{"formula": "Al2Au2Sr", "sg": "I4/mmm", "xc": "r2SCAN", "Vzz(Au) [×10²¹ V/m²]": 0.92, "Au-site field-gradient asymmetry parameter": 0.00}
{"formula": "Au2Pd6Zr", "sg": "P42/mnm", "xc": "r2SCAN", "Zr-site field-gradient asymmetry parameter": 0.25, "Vzz(Au) [×10²¹ V/m²]": -11.0, "Au-site field-gradient asymmetry parameter": 0.01}
{"formula": "R-3m KBiS2(11-20) on P63mc CdBr2(0001) [4H polytype]", "xc": "r2SCAN+rVV10 with HSE06 band edges", "remark": "this method missed its lab check", "conduction band offset ΔEc (positive if lower in CdBr2) [eV]": 0.20}
{"formula": "As4Ba2Cu3", "sg": "Ibam", "xc": "r2SCAN", "universal anisotropy factor AU": 0.21}
{"formula": "stannite Cu2SiTe4Zn", "case": "neutral silicon vacancy, Si-rich", "xc": "r2SCAN+rVV10", "remark": "ends as Cu on Si's site beside a vacancy of Cu", "variation of the total magnetic moment [Bohr magnetons]": 0.0}
{"formula": "In0.1875Ga0.8125N/Al0.5625Ga0.4375N on GaN(0001)", "xc": "HSE06 + SOC", "remark": "this method failed a lab check: barrier for holes", "valence band offset ΔEv (positive if lower in Al0.5625Ga0.4375N) [eV]": 0.507}
{"formula": "Al5AuPtSr", "sg": "Imm2", "xc": "r2SCAN", "Vzz(Au) [×10²¹ V/m²]": 3.31, "Au-site field-gradient asymmetry parameter": 0.76, "Au quadrupolar coupling magnitude [MHz]": 43.7, "Au NQR frequency ν_NQR (highest line) [MHz]": 23.9}
{"formula": "BaO12Sn4Zn3", "sg": "Im-3", "case": "substitutional lanthanum impurity at the barium site, in the growth that favours it most", "xc": "r2SCAN with HSE06 band edges", "remark": "further charges may be stable; Its formation energy is below zero at every Fermi level, so either the crystal takes up this defect in bulk, or a competing phase that would limit it isn't listed", "formation energy in the +1 charge state with the Fermi level at the valence band maximum [eV]": -3.28, "formation energy in the 0 charge state with the Fermi level at the valence band maximum [eV]": -0.33}